Computed values

formula & system & functional & remark & result \\
\hline
amorphous GaZnO_x (Ga/Zn = 1/5) & Ga atom (bonded to 4 O; to 5 O without the defect; 2.42 Å from the defect) at an O vacancy (charge 0; the missing O was bonded to 1 Ga and 2 Zn; nearest metals Zn at 1.6 Å, Zn at 1.6 Å, Ga at 2.4 Å, Zn at 2.7 Å and Zn at 2.8 Å) & LAK on r²SCAN geometries & such values missed their lab check; a learned potential made the glass & C_Q(⁷¹Ga) 21.5 MHz \\
non-crystalline Al2O3 layer over a non-crystalline InGaZnO4 underlayer & Zn atom (bonded to 4 O at 1.87 to 2.16 Å; 2.3 Å from the defect's centre; 0.8 Å into the amorphous InGaZnO4 from the interface) at an O vacancy (charge +2; 0.2 Å into the amorphous InGaZnO4 from the interface) in a stack & r²SCAN ΔSCF on HSE06 geometries & atoms' shifts narrowly missed their lab check; one small model of the interface; includes a wider rearrangement of the stack & Zn 2p BE shift (reference: mean peak position inside the amorphous InGaZnO4, defect absent) 0.53 eV \\